wz-Al0.75Sc0.25N:Mg,Zr with 2.08% Mg and 2.08% Zr as percentages of all cation sites, relaxed lattice parameters and positions (zero stress), one Al34Sc12ZrMgN48 SQS, no configurational averaging by LDA => κ⊥ (static, perpendicular to c, fixed strain) 9.60, static dielectric tensor component ε33 at fixed strain 12.98
the transition state of the gas-phase ligand exchange Rh(C2H4)2Cp + AlH3 → RhH(C2H4)2 + AlH2Cp, singlet path, step 1 of 2 by ωB97X-D3(BJ) => Rh-C internuclear distance for the bond broken in going from reactants to products 2.18 angstrom, Mayer bond order of the reaction's scissile Rh–C bond 1.51, Al-H internuclear distance for the bond broken in going from reactants to products 1.60 angstrom, Mayer bond order of the reaction's scissile Al–H bond 0.78, d(Rh–H) for the bond formed by the reaction 2.28 angstrom, MBO of the Rh–H bond that forms in the reaction 0.17
Cu(111) (clean surface), methoxo(methyl)bis(methylcyclopentadienyl)hafnium adsorbed on a full inhibitor layer of ethanol (bound by EtOH → C2H5O* + ½ H2; 4.7 per nm²), less one molecule per cell,, surface cell area 1.48 nm², p = 10 Pa by transition-state theory on optB88-vdW//r2SCAN+rVV10 (remark: not checked against measurements; the inhibitors move aside, over an unknown barrier; with estimated vibrations) => log10 of the equilibrium fractional coverage by the intact molecule at 250 °C, ignoring reactions -4.5
CH2-bridged OSG (SiCOH) with CH2 at 25% of the bridging sites (modeled as Si32C16O48H32), one NO molecule, lowest-energy solute site in one amorphous cell, centred 2.94 Å from the nearest atom of the solute-free host, minimum solute–host separation r(N–H) = 2.64 Å by r2SCAN on r2SCAN+rVV10 geometries (remark: not checked against measurements; the glass is a bond-switching model; the search can miss sites where the gas takes an electron or reacts) => binding energy of the dissolved species in the host (free gas as zero, negative if bound) -0.14 eV